Calculated properties

At the DFT-HSE06 level, a germanium-on-oxygen substitution (2-fold site) in benitoite-type BaSi<sub>4</sub>O<sub>9</sub> (on 1 of 18 sublattice sites) (remark: doubtful: two programs disagree under PBEsol) shows a substitution energy E<sub>sub</sub> of 9.27 eV. According to PET-OMat-S (machine-learned potential), HgMg<sub>2</sub>ZnTe<sub>4</sub> (Pmm2, orthorhombic) has a volume per atom of 33.8 A^3/atom. According to DFT-HSE06, a lithium-on-copper substitution in UCuAs<sub>2</sub> (P4/nmm, tetragonal) (on 1 of 8 sublattice sites) (remark: doubtful: it includes the strain energy of another functional's geometry) has a substitution energy E<sub>sub</sub> of -0.86 eV. At the r²SCAN+D3(BJ) level, the (100) surface of Ba<sub>2</sub>Au<sub>2</sub>Sn (Immm, orthorhombic) (9.5 Å slab) (remark: doubtful) shows a density of states within about 0.2 eV of the Fermi energy of 0.481 states/eV per atom.